Simulation summary

WFe3 (space group Cmcm) / r2SCAN meta-GGA / magnetization μ_0M (r2SCAN): 1.41 T
tetragonal Fe1 Ir1 (space group P4/nmm) / r2SCAN meta-GGA / magnetization μ_0M (r2SCAN): 0.00 T
cubic Al3 Fe2 Si1 (space group Fd3̄m) / r2SCAN meta-GGA / magnetization μ_0M (r2SCAN): 0.00 T
tetragonal Fe3 Ni1 (space group P4/mmm) / r2SCAN meta-GGA / magnetization μ_0M (r2SCAN): 2.35 T / anisotropy field μ0H_A (self-consistent r2SCAN): -0.4 T / self-consistent r2SCAN energy-product limit: 0 kJ/m³ / self-consistent magnetic hardness factor κ at the r2SCAN level: 0.00
monoclinic Cr1 O4 Os1 (space group P2/c) / r2SCAN meta-GGA / magnetization μ_0M (r2SCAN): 0.00 T
rhombohedral Cr1 S2 Sn1 (space group R3̄m) / r2SCAN meta-GGA / magnetization μ_0M (r2SCAN): 0.00 T
cubic Fe1 Ni7 (space group Fm3̄m) / r2SCAN meta-GGA / magnetization μ_0M (r2SCAN): 1.09 T
Mn4FeGe (space group Cmmm) / r2SCAN meta-GGA / magnetization μ_0M (r2SCAN): 0.00 T
hexagonal Co3 Fe5 Hf2 Sc2 (space group P6̄m2) / r2SCAN meta-GGA / magnetization μ_0M (r2SCAN): 0.88 T
ThMn4Al8 (space group I4/mmm) / r2SCAN meta-GGA / magnetization μ_0M (r2SCAN): 0.00 T
hexagonal Fe1 W1 (space group P6₃/mmc) / r2SCAN meta-GGA / magnetization μ_0M (r2SCAN): 0.00 T
tetragonal CoSe / r2SCAN meta-GGA / magnetization μ_0M (r2SCAN): 0.00 T